{"formula": "Hf3Ni2Si4", "sg": "C2/m", "case": "As_{Si} (3-fold site), 1 in 12", "xc": "r2SCAN+rVV10", "electronic DOS in a window of about ±0.4 eV centered on the Fermi energy [states/eV per atom]": 0.359}
{"formula": "Pd13Sn2", "sg": "P-1", "xc": "LDA", "electronic DOS in a window of about ±0.4 eV centered on the Fermi energy [states/eV per atom]": 1.029}
{"formula": "CsCuF3", "sg": "I4/mcm", "xc": "TASK", "electronic DOS in a window of about ±0.4 eV centered on the Fermi energy [states/eV per atom]": 0.228}
{"formula": "SrCa11", "sg": "P4/mmm", "case": "neutral V_{Ca} (site 2 of 5), 24-atom cell", "xc": "LDA", "electronic DOS in a window of about ±0.4 eV centered on the Fermi energy [states/eV per atom]": 1.245}
{"formula": "HfTaTi2Se8", "sg": "C2/m", "xc": "HSE06+D3(BJ)", "electronic DOS in a window of about ±0.4 eV centered on the Fermi energy [states/eV per atom]": 0.256}
{"formula": "RhZnSb", "sg": "F-43m", "case": "Si_{Sb}, 1 in 8", "xc": "r2SCAN", "electronic DOS in a window of about ±0.4 eV centered on the Fermi energy [states/eV per atom]": 0.507}
{"formula": "Nb5WC3", "sg": "P3m1", "case": "neutral C_{i}, 36-atom cell", "xc": "r2SCAN+SOC", "electronic DOS in a window of about ±0.4 eV centered on the Fermi energy [states/eV per atom]": 0.342}
{"formula": "Ca2Ir3RhP4", "sg": "C222", "case": "As_{P} (site 1 of 3), 1 in 12", "xc": "LDA", "electronic DOS in a window of about ±0.4 eV centered on the Fermi energy [states/eV per atom]": 0.458}